1. amorphous Ga2O3, O atom (bonded to 3 Ga; 3.12 Å from the defect) at an O vacancy holding one H (charge +1; as H on metal; the missing O was bonded to 3 Ga; nearest metals Ga at 1.7 Å, Ga at 1.9 Å, Ga at 2.8 Å, Ga at 2.9 Å and Ga at 3.2 Å): r²SCAN (remark: such values missed their lab check; a learned potential made the glass) quadrupole coupling C_Q of ¹⁷O 5.32 MHz, field-gradient asymmetry η 0.58
2. amorphous indium gallium zinc oxide with an atomic ratio of In:Ga:Zn = 3:2:1, O atom (bonded to 2 In and 1 Ga; 3.16 Å from the defect) at an O vacancy (charge +2; the missing O was bonded to 1 In and 2 Ga; nearest metals Ga at 1.7 Å, In at 2.4 Å, Ga at 2.9 Å, Ga at 3.0 Å and In at 3.4 Å): HSE06 on r2SCAN geometries (remark: such values missed their lab check; a learned potential made the glass; includes a lasting rearrangement of the glass) quadrupole coupling C_Q of ¹⁷O 4.85 MHz
3. amorphous ternary oxide containing indium and gallium in a mole ratio of 1 to 5, O atom (bonded to 1 In and 2 Ga; 3.42 Å from the defect) at interstitial H (charge +1; as a hydroxyl; nearest metals Ga at 2.4 Å, Ga at 2.5 Å, Ga at 2.7 Å, Ga at 2.7 Å and In at 3.5 Å): r²SCAN (remark: such values missed their lab check; a learned potential made the glass; includes a lasting rearrangement of the glass) quadrupole coupling C_Q of ¹⁷O 4.96 MHz, field-gradient asymmetry η 0.41
4. amorphous In-Ga-Zn oxide (In:Ga:Zn = 1:3:6), O atom (bonded to 3 Zn; 3.39 Å from the defect) at an O vacancy holding one H (charge +1; as H on metal; the missing O was bonded to 2 Ga and 1 Zn; nearest metals Ga at 1.8 Å, Ga at 1.8 Å, Zn at 2.6 Å, Zn at 3.2 Å and Ga at 3.4 Å): HSE06 on r2SCAN geometries (remark: such values missed their lab check; a learned potential made the glass) quadrupole coupling C_Q of ¹⁷O 4.17 MHz
5. amorphous Ga-Zn oxide (Ga:Zn = 5:1), O atom (bonded to 3 Ga; to 2 Ga and 1 Zn without the defect; 2.49 Å from the defect) at an O vacancy holding one H (charge +1; as H on metal; the missing O was bonded to 3 Ga; nearest metals Ga at 1.7 Å, Ga at 2.7 Å, Ga at 2.8 Å, Ga at 3.1 Å and Ga at 3.4 Å): HSE06 on r2SCAN geometries (remark: such values missed their lab check; a learned potential made the glass) quadrupole coupling C_Q of ¹⁷O 4.76 MHz
6. amorphous indium gallium zinc oxide with an atomic ratio of In:Ga:Zn = 1:1:2, O atom (bonded to 1 Ga and 3 Zn; 3.96 Å from the defect) at interstitial H (charge -1; as H on metal; nearest metals Zn at 1.6 Å, Zn at 1.9 Å, Ga at 2.5 Å, Zn at 2.6 Å and Ga at 3.0 Å): r²SCAN (remark: such values missed their lab check; a learned potential made the glass; usually not the lowest form at this charge) quadrupole coupling C_Q of ¹⁷O 2.15 MHz, field-gradient asymmetry η 0.85
7. amorphous ternary oxide containing indium and zinc in a mole ratio of 1 to 2, O atom (of a hydroxyl; neighbours In at 2.18 Å (which has 6 O), In at 2.19 Å (6 O); H at 0.967 Å; 0.97 Å from the defect) at an O vacancy holding two H (charge +2; as one H on metal and a hydroxyl; the missing O was bonded to 2 In and 2 Zn; nearest metals Zn at 1.9 Å, In at 2.4 Å, Zn at 2.7 Å, In at 2.7 Å and Zn at 3.1 Å): LAK on r2SCAN geometries (remark: such values missed their lab check; a learned potential made the glass) quadrupole coupling C_Q of ¹⁷O -6.88 MHz, field-gradient asymmetry η 0.56
8. amorphous ternary oxide containing gallium and zinc in a mole ratio of 1 to 5, O atom (bonded to 2 Ga and 1 Zn; 3.03 Å from the defect) at an O vacancy holding two H (charge +2; as one H on metal and a hydroxyl; the missing O was bonded to 1 Ga and 3 Zn; nearest metals Ga at 1.8 Å, Zn at 1.9 Å, Zn at 2.5 Å, Ga at 3.2 Å and Zn at 3.2 Å): HSE06 on r2SCAN geometries (remark: such values missed their lab check; a learned potential made the glass) quadrupole coupling C_Q of ¹⁷O 4.60 MHz
9. amorphous indium gallium zinc oxide with an atomic ratio of In:Ga:Zn = 2:3:1, O atom (bonded to 2 In and 1 Ga; 2.79 Å from the defect) at an O vacancy holding one H (charge -1; as H on metal; the missing O was bonded to 1 In, 1 Ga and 2 Zn; nearest metals Zn at 1.8 Å, Zn at 1.9 Å, Ga at 2.1 Å, In at 2.4 Å and In at 3.4 Å): r²SCAN (remark: such values missed their lab check; a learned potential made the glass; metals trap two of the electrons, and in HSE06 such forms are almost never as stable as charge +1) quadrupole coupling C_Q of ¹⁷O 5.96 MHz, field-gradient asymmetry η 0.50
10. amorphous ternary oxide containing indium and gallium in a mole ratio of 2 to 1, O atom (bonded to 3 In; to 4 In without the defect; 2.70 Å from the defect) at an O vacancy holding one H (charge -1; as H on metal; the missing O was bonded to 4 In; nearest metals In at 2.0 Å, In at 2.2 Å, In at 2.4 Å, In at 2.6 Å and Ga at 3.4 Å): LAK on r2SCAN geometries (remark: such values missed their lab check; a learned potential made the glass; it may ionize in a larger cell; metals trap two of the electrons, and in HSE06 such forms are almost never as stable as charge +1; includes a lasting rearrangement of the glass) quadrupole coupling C_Q of ¹⁷O 4.02 MHz
11. amorphous Ga-Zn oxide (Ga:Zn = 1:2), O atom (bonded to 2 Ga and 2 Zn at 1.84 to 2.37 Å), defect-free, quenched sample 5: r2SCAN with semicore states (remark: such values missed their lab check; a learned potential made the glass) quadrupole coupling C_Q of ¹⁷O 3.67 MHz
12. amorphous In-Ga-Zn oxide (In:Ga:Zn = 4:1:1), O atom (bonded to 3 In and 1 Zn; 2.95 Å from the defect) at interstitial H (charge +1; as a hydroxyl; nearest metals In at 2.5 Å, In at 2.6 Å, In at 2.6 Å, In at 2.7 Å and Ga at 2.8 Å): r²SCAN (remark: such values missed their lab check; a learned potential made the glass) quadrupole coupling C_Q of ¹⁷O -0.47 MHz, field-gradient asymmetry η 0.55
13. amorphous indium gallium zinc oxide with an atomic ratio of In:Ga:Zn = 10:1:1, O atom (bonded to 3 In and 1 Zn; 3.33 Å from the defect) at an O vacancy holding two H (charge +2; as one H on metal and a hydroxyl; the missing O was bonded to 3 In and 1 Ga; nearest metals Ga at 1.8 Å, In at 2.2 Å, In at 2.5 Å, In at 2.8 Å and In at 3.6 Å): HSE06 on r2SCAN geometries (remark: such values missed their lab check; a learned potential made the glass; includes a lasting rearrangement of the glass) quadrupole coupling C_Q of ¹⁷O 1.93 MHz
14. amorphous indium gallium zinc oxide with an atomic ratio of In:Ga:Zn = 2:1:3, O atom (bonded to 1 In, 1 Ga and 1 Zn; 2.69 Å from the defect) at an O vacancy with one H 2.2 Å away (charge -1; as H on metal; the missing O was bonded to 1 Ga and 2 Zn; the metals nearest to the vacant site are In at 1.6 Å, In at 1.8 Å, Ga at 2.5 Å, Zn at 2.6 Å and Zn at 3.2 Å): HSE06 on r2SCAN geometries (remark: such values missed their lab check; a learned potential made the glass; the structure isn't a minimum in HSE06; metals trap two of the electrons, and in HSE06 such forms are almost never as stable as charge +1; includes a lasting rearrangement of the glass) quadrupole coupling C_Q of ¹⁷O 3.78 MHz
15. amorphous ternary oxide containing indium and zinc in a mole ratio of 5 to 1, O atom (bonded to 4 In; 3.20 Å from the defect) at interstitial H (charge -1; as H on metal; nearest metals In at 1.8 Å, In at 1.9 Å, Zn at 2.2 Å, Zn at 3.5 Å and In at 3.5 Å): LAK on r2SCAN geometries (remark: such values missed their lab check; a learned potential made the glass; usually not the lowest form at this charge) quadrupole coupling C_Q of ¹⁷O 1.39 MHz
16. amorphous indium gallium zinc oxide with an atomic ratio of In:Ga:Zn = 1:2:1, O atom (bonded to 2 Ga and 1 Zn; 3.81 Å from the defect) at an O vacancy (charge +2; the missing O was bonded to 1 In, 2 Ga and 1 Zn; nearest metals In at 2.2 Å, Ga at 2.3 Å, Ga at 2.3 Å, Zn at 2.4 Å and Ga at 3.2 Å): LAK on r2SCAN geometries (remark: such values missed their lab check; a learned potential made the glass; includes a lasting rearrangement of the glass) quadrupole coupling C_Q of ¹⁷O 5.17 MHz
17. low-density amorphous InGaZnO4 (5.53 g/cm³), O atom (bonded to 1 In and 2 Ga; 3.85 Å from the defect) at two interstitial H from a split H2 (charge 0; as one H on metal and a hydroxyl; the metals nearest to either H are Zn at 1.7 Å, Zn at 1.7 Å, Zn at 2.3 Å, Ga at 2.4 Å and Ga at 2.6 Å): LAK on r2SCAN geometries (remark: such values missed their lab check; a learned potential made the glass) quadrupole coupling C_Q of ¹⁷O 5.77 MHz
18. amorphous indium gallium zinc oxide with an atomic ratio of In:Ga:Zn = 5:1:3, O atom (bonded to 3 In and 1 Zn; 2.84 Å from the defect) at an O vacancy holding one H (charge +1; as H on metal; the missing O was bonded to 1 In, 1 Ga and 1 Zn; nearest metals Ga at 1.7 Å, Zn at 1.8 Å, In at 2.3 Å, Zn at 3.4 Å and In at 3.5 Å): LAK on r2SCAN geometries (remark: such values missed their lab check; a learned potential made the glass; the sign means little, as η is near 1) quadrupole coupling C_Q of ¹⁷O -2.00 MHz
19. amorphous In-Ga-Zn oxide (In:Ga:Zn = 1:3:2), O atom (of a hydroxyl; neighbours Zn at 2.01 Å (which has 4 O), In at 2.21 Å (5 O), Zn at 2.23 Å (4 O); H at 0.971 Å; 0.97 Å from the defect) at interstitial H (charge +1; as a hydroxyl; nearest metals Zn at 2.4 Å, In at 2.5 Å, Zn at 2.6 Å, Ga at 2.8 Å and Zn at 3.5 Å): HSE06 on r2SCAN geometries (remark: such values missed their lab check; a learned potential made the glass) quadrupole coupling C_Q of ¹⁷O -5.64 MHz, field-gradient asymmetry η 0.13
20. amorphous indium gallium zinc oxide with an atomic ratio of In:Ga:Zn = 1:4:1, O atom (bonded to 3 Ga; 3.29 Å from the defect) at an O vacancy holding two H (charge +2; as one H on metal and a hydroxyl; the missing O was bonded to 2 Ga and 1 Zn; nearest metals Ga at 1.9 Å, Ga at 2.2 Å, Zn at 2.6 Å, Ga at 3.0 Å and Ga at 3.6 Å): HSE06 on r2SCAN geometries (remark: such values missed their lab check; a learned potential made the glass) quadrupole coupling C_Q of ¹⁷O 6.31 MHz
21. amorphous ternary oxide containing indium and gallium in a mole ratio of 1 to 2, O atom (bonded to 2 In and 2 Ga at 1.93 to 2.32 Å) (the lower in coupling of 2 such), quenched structure 4, no defects: LAK on r2SCAN geometries (remark: such values missed their lab check; a learned potential made the glass) quadrupole coupling C_Q of ¹⁷O 1.89 MHz
22. amorphous ternary oxide containing indium and zinc in a mole ratio of 1 to 1, O atom (bonded to 3 In and 1 Zn; 2.76 Å from the defect) at an O vacancy (charge +2; the missing O was bonded to 2 In and 2 Zn; nearest metals In at 2.4 Å, In at 2.7 Å, Zn at 2.7 Å, Zn at 2.7 Å and Zn at 2.7 Å): HSE06 on r2SCAN geometries (remark: such values missed their lab check; a learned potential made the glass) quadrupole coupling C_Q of ¹⁷O -3.92 MHz
23. amorphous ternary oxide containing indium and zinc in a mole ratio of 1 to 5, O atom (bonded to 4 Zn; 2.88 Å from the defect) at an O vacancy with one H 2.3 Å away (charge -1; as H on metal; the missing O was bonded to 1 In and 4 Zn; the metals nearest to the vacant site are Zn at 1.5 Å, Zn at 1.7 Å, Zn at 2.0 Å, Zn at 2.4 Å and In at 2.4 Å): HSE06 on r2SCAN geometries (remark: such values missed their lab check; a learned potential made the glass; it may ionize in a larger cell; metals trap two of the electrons, and in HSE06 such forms are almost never as stable as charge +1) quadrupole coupling C_Q of ¹⁷O 2.45 MHz
24. amorphous ternary oxide containing indium and zinc in a mole ratio of 2 to 1, O atom (bonded to 3 In; 3.84 Å from the defect) at interstitial H (charge -1; as H on metal; nearest metals Zn at 1.7 Å, In at 1.9 Å, In at 2.7 Å, In at 3.1 Å and In at 3.2 Å): r²SCAN (remark: such values missed their lab check; a learned potential made the glass; usually not the lowest form at this charge) quadrupole coupling C_Q of ¹⁷O 5.07 MHz, field-gradient asymmetry η 0.40
25. amorphous ternary oxide containing indium and gallium in a mole ratio of 1 to 1, O atom (bonded to 2 In and 1 Ga; to 1 In and 2 Ga without the defect; 2.55 Å from the defect) at an O vacancy holding one H (charge +1; as H on metal; the missing O was bonded to 3 In and 1 Ga; nearest metals In at 2.5 Å, In at 2.5 Å, In at 2.7 Å, Ga at 2.7 Å and In at 3.0 Å): LAK on r2SCAN geometries (remark: such values missed their lab check; a learned potential made the glass; includes a lasting rearrangement of the glass) quadrupole coupling C_Q of ¹⁷O 3.46 MHz
26. amorphous ternary oxide containing gallium and zinc in a mole ratio of 1 to 1, O atom (bonded to 1 Ga and 2 Zn; 2.98 Å from the defect) at interstitial H (charge -1; as H on metal; nearest metals Zn at 1.7 Å, Zn at 1.7 Å, Zn at 2.8 Å, Zn at 3.1 Å and Ga at 3.2 Å): HSE06 on r2SCAN geometries (remark: such values missed their lab check; a learned potential made the glass; usually not the lowest form at this charge; the sign means little, as η is near 1) quadrupole coupling C_Q of ¹⁷O 4.61 MHz
27. amorphous In-Ga oxide (In:Ga = 3:1), O atom (bonded to 2 In and 2 Ga; 2.92 Å from the defect) at an O vacancy (charge 0; the missing O was bonded to 3 In; nearest metals In at 1.6 Å, In at 2.2 Å, In at 2.6 Å, In at 2.8 Å and Ga at 3.0 Å): r²SCAN (remark: such values missed their lab check; a learned potential made the glass) quadrupole coupling C_Q of ¹⁷O 3.29 MHz, field-gradient asymmetry η 0.35
28. amorphous In-Ga-Zn oxide (In:Ga:Zn = 3:1:1), O atom (bonded to 4 In at 2.10 to 2.29 Å), defect-free, quenched sample 6: r2SCAN with semicore states (remark: such values missed their lab check; a learned potential made the glass) quadrupole coupling C_Q of ¹⁷O 2.25 MHz